At the PBEsol ΔSCF on r²SCAN+rVV10 geometries level, a surface Ru atom (bonded to 9 Ru, and to 2 C and Mg of the adsorbate; 0.1 Å above the adsorbate-free surface's top heavy atom; one of 2 alike) beside intact adsorbed MgCp2 on adsorbate-free Ru(0001) (at a coverage of 0.99/nm²) (remark: its lab check passed, but had no case like this; partly dissociated, with a bond stretched by over 18%) shows a core-level Ru 3d5/2 binding energy (from the Fermi level, calibrated to one measured line) of 279.80 eV and a core-level Ru 3d5/2 binding-energy shift (relative to the substrate's own line) of -0.19 eV.
At the PBEsol ΔSCF on r²SCAN+rVV10 geometries level, a surface Ru atom (bonded to 6 Al and 4 Ru, and to S of the adsorbate; 0.1 Å above the adsorbate-free surface's top heavy atom) beside reacted EtSH (split into C2H5S (on Ru) and H (on Ru)) on bare RuAl(110) surface (at a coverage of 1.00/nm²) (remark: its lab check passed, but had no case like this; its calibration, in a metal, may not carry over; other products may be lower) shows a core-level Ru 3d5/2 binding energy (from the Fermi level, calibrated to one measured line) of 278.99 eV.